{"formula": "gaseous HfPhCl3", "case": "name: trichloro(phenyl)hafnium", "xc": "binary-encounter-Bethe (BEB) theory on G0W0 levels//ωB97X-D3(BJ)", "remark": "not checked against measurements", "electron collisional ionisation rate coefficient in a Maxwellian plasma with kT_e = 2 eV [m³/s]": 7e-16, "electron collisional ionisation rate coefficient in a Maxwellian plasma with kT_e = 3 eV [m³/s]": 5.9e-15, "electron collisional ionisation rate coefficient in a Maxwellian plasma with kT_e = 5 eV [m³/s]": 3.9e-14, "electron collisional ionisation rate coefficient in a Maxwellian plasma with kT_e = 10 eV [m³/s]": 2e-13}
{"formula": "the reaction Ni(Me-amd)* → Ni* + Me-amd* on Si-terminated NiSi2(111) precovered with 15.6 Ni per nm²", "case": "1.15 nm² cell, Me-amd: N,N'-dimethylacetamidinate", "xc": "harmonic transition-state theory on rev-vdW-DF2", "remark": "this method missed its lab check on clean surfaces' barriers; the saddle has no imaginary mode on a rigid slab", "log10 of the forward rate constant in s⁻¹ at 200 °C": 7.1, "log10 of the forward rate constant in s⁻¹ at 300 °C": 8.0, "log10 of the forward rate constant in s⁻¹ at 400 °C": 8.6, "log10 of the backward rate constant in site⁻¹ s⁻¹ at 300 °C and unit coverages": 9.7}
{"formula": "amorphous oxide with a metal composition of In:Ga:Zn = 2:1:3", "case": "Zn atom (bonded to 4 O; to 5 O without the defect; 2.74 Å from the defect) at interstitial H (charge -1; as a hydroxyl; nearest metals Ga at 2.3 Å, In at 2.7 Å, Zn at 2.7 Å, In at 2.9 Å and In at 3.0 Å)", "xc": "LAK on r²SCAN geometries", "remark": "such values missed their lab check; a learned potential made the glass; the structure isn't a minimum in HSE06; it may ionize in a larger cell; metals trap two of the electrons, and in HSE06 such forms are almost never as stable as charge +1", "QCC C_Q for Zn-67 [MHz]": -8.3}
{"formula": "ZnInGaO4 (indium gallium zinc oxide)", "sg": "#160", "case": "substitutional As on the In site (AsIn), ordered model, charge q = 0, n_def = 1×10²⁰ cm⁻³", "xc": "HSE06 (partly with r²SCAN force constants) + T-matrix and Boltzmann transport", "remark": "the same calculation in r2SCAN missed its lab check; the real, disordered material conducts heat much less well", "mean phonon-defect scattering rate τ⁻¹ at a frequency of 0.5 THz [ns⁻¹]": 0.015, "mean phonon-defect scattering rate τ⁻¹ at a frequency of 1.5 THz [ns⁻¹]": 1.4}
{"formula": "amorphous oxide with a metal composition of In:Ga:Zn = 2:3:1", "case": "Ga atom (with a share of the trapped electrons; neighbours O at 1.86, 1.90 and 1.93 Å; nearest metal In at 2.69 Å; 4.2 Å from the defect) at an O vacancy holding one H (charge -1; as H on metal; the missing O was bonded to 1 In, 1 Ga and 2 Zn; nearest metals Zn at 1.8 Å, Zn at 1.9 Å, Ga at 2.1 Å, In at 2.4 Å and In at 3.4 Å)", "xc": "LAK on r²SCAN geometries", "remark": "such values missed their lab check; a learned potential made the glass; metals trap two of the electrons, and in HSE06 such forms are almost never as stable as charge +1", "C_Q (e²qQ/h) of ⁷¹Ga [MHz]": -15.8, "EFG asymmetry parameter η": 0.50}
{"formula": "adsorbate-free Y2O3(111) (bixbyite)", "case": "reaction Y* + 3 CH3SH(g) → Y vacancy holding 3 H + Y(SCH3)3(g) at a top Y atom (originally bonded to 5 O), 1.94 nm² surface cell", "xc": "ωB97M-V//r²SCAN+rVV10", "remark": "r2SCAN+rVV10 missed its lab check on which materials etch", "net reaction energy per atom removed [eV]": 2.67}
{"formula": "gaseous AlMe2(NC4H8)", "case": "name: dimethyl(pyrrolidino)aluminium", "xc": "B2GP-PLYP-D3(BJ)//ωB97X-D3(BJ)", "IP_vert [eV]": 8.07}
{"formula": "Ti substituting for one Ni atom at a depth of 1.4 Å in Al-terminated NiAl(100)", "xc": "BEEF-vdW on rescaled rev-vdW-DF2 geometries", "remark": "the same calculation in rev-vdW-DF2 missed its lab check on pure metals; metastable, as a structure with a displaced host atom lies lower", "segregation energy ΔE_seg referenced to a like site 4.3 Å beneath the surface (negative values favour this site) [eV]": -0.67}
{"formula": "amorphous SiO2 surface with Si-CH3 species at an areal density of 4.1 nm⁻²", "case": "C atom (in C12H28HfO4; bonded to 3 H and C; one of 8 alike) of reacted Hf(OiPr)4 (split into C9H21HfO3 (on O) and C3H7O (on Si)), θ = 0.34 nm⁻²", "xc": "r²SCAN on r²SCAN+rVV10 geometries", "remark": "one small patch, and a learned potential made the glass; other products may be lower", "ground-state Bader charge of C [e]": -0.03, "final-state Bader charge of C, including the core-hole charge [e]": -1.10, "number of electrons gained by the adsorbate on core-hole formation from Bader analysis, which overestimates the charge transfer": 0.06, "highest minus lowest initial-state C 1s core-level shift (CLS) among like atoms [eV]": 0.68}
{"formula": "the reaction SiH3CH3* → CH3* + SiH3* on Si-terminated tetragonal MoSi2(112) precovered with 12.1 O per nm²", "case": "1.24 nm² cell", "xc": "RPBE//rev-vdW-DF2", "remark": "the layer has a lower arrangement that the search missed; the surface itself rearranges; may include a further rebuilding of the surface; only an estimate, as no saddle converged; it binds differently on the clean surface", "difference in gas-referenced transition-state energy between the covered and clean surfaces (covered − clean) [eV]": 0.11}
{"formula": "β-silicon nitride", "case": "Al–B defect pair (AlSi–BSi), charge -1, spin 1/2, about Cs symmetry, nucleus: Si with 4 N at 1.73 to 1.74 Å, 3.39 Å from the atom with the most spin, mean of 2 alike", "xc": "DFT-HSE06", "local spin population from Voronoi analysis [electrons]": 0.000, "d-orbital spin population in the atom's PAW sphere [electrons]": 0.001}
{"formula": "amorphous indium zinc oxide with an atomic In:Zn ratio of 1:3", "case": "Zn atom (bonded to 4 O; 3.76 Å from the defect) at an O vacancy (charge 0; the missing O was bonded to 1 In and 3 Zn; nearest metals Zn at 1.5 Å, Zn at 1.5 Å, In at 2.1 Å, Zn at 2.5 Å and Zn at 3.0 Å)", "xc": "HSE06 on r²SCAN geometries", "remark": "such values missed their lab check; a learned potential made the glass; it may ionize in a larger cell", "QCC C_Q for Zn-67 [MHz]": 17.8}